DFT results

TASK predicts that a (100)-oriented surface of HgTlCl (mercury thallium chloride) (space group P4/nmm) (t_film = 4.4 Å) has an ionisation energy of 6.14 eV.
HSEsol predicts that a sheet of Sn2Ge2S3Se5 (space group Pm) (2 layers) (remark: doubtful) has an ionisation energy of 6.60 eV.
MS-B86bl gives a neutral missing oxygen atom (VO) in a sheet of H3OBr (35-atom host supercell) (remark: doubtful) an ionisation energy of 7.34 eV.
GAM predicts that a (010)-oriented surface of CdAg2GeSe3Te (space group Cm) (t_film = 8.4 Å) has an ionisation energy of 5.49 eV.
PBEsol predicts that a (11-20) film of BeZnS2 (about 7 Å thick ({110} on the underlying cubic axes)) has an ionisation energy of 6.30 eV.
HISS+SOC gives a (100)-oriented surface of ordered In0.2Ga0.8As (space group I-4m2) (t_film = 8.1 Å) an ionisation energy of 5.53 eV.
LDA gives a (11-20)-oriented surface of ordered BaS0.25Se0.75 (space group R-3m) (t_film = 6.9 Å) an ionisation energy of 3.36 eV.
vdW-DF2 gives a (11-20)-oriented surface of Sn2Pb3STe4 (space group R3m) (t_film = 6.7 Å) an ionisation energy of 4.86 eV.
HSE06 gives a (11-20)-oriented surface of TiWSi2C4 (space group P3m1) (t_film = 6.3 Å) an ionisation energy of 4.51 eV.
r2SCAN+D3(BJ) predicts that a sheet of InGaTe2 (remark: doubtful) has an ionisation energy of 5.64 eV.
PBEsol predicts that the (010) surface of AcCN2F (space group P21/m) (6.2 Å film) has an ionisation energy of 4.85 eV.
HSE06 predicts that a (001)-oriented surface of Sr2CrN3 (strontium chromium nitride) (space group P-1) (t_film = 12.1 Å) has an ionisation energy of 3.91 eV.